- monoclinic ZrO2 (space group P21/c), Ru on Zr's site, charge -1, spin 1/2, about C1 symmetry, nucleus: Zr with 7 O at 2.05 to 2.27 Å, 3.17 Å from the atom with the most spin: DD-PBE0 on HSE06 geometries (remark: hardly checked against measurements for such a metal; the isotropic part is numerically unsure by about 3 MHz; the isotropic part lacks core polarization) isotropic ⁹¹Zr hyperfine coupling a -12.4 MHz
- a bilayer of GaSe-type GaInSe2 (Se-Ga-In-Se from the bottom) in AbbA BaaB stacking, sites lettered from the bottom, anions in capitals: HSE06-D3(BJ) on r2SCAN+rVV10 geometries (remark: not checked against measurements) electrostatic potential step (vacuum above minus below) -496.9 mV